First-principles data

r²SCAN predicts that a neutral vacancy on the oxygen sublattice in rhombohedral BaNi$_2$As$_2$O$_8$ (R$\bar{3}$) (O-rich regime) has a formation enthalpy of 2.35 eV.
r²SCAN gives a neutral Li vacancy in LiMgIrGa (F-43m) (Li-rich) a formation enthalpy of 0.60 eV.
r2SCAN+rVV10 gives a neutral vacancy on the tellurium sublattice in monoclinic Sc$_6$BiTe$_5$ (C2/m) (Te-rich regime) a formation enthalpy of 2.83 eV.
r²SCAN predicts that a neutral vacancy on the carbon sublattice in monoclinic Nb$_2$Ta$_2$C$_3$ (C2/m) (C-rich regime) has a formation enthalpy of 1.57 eV.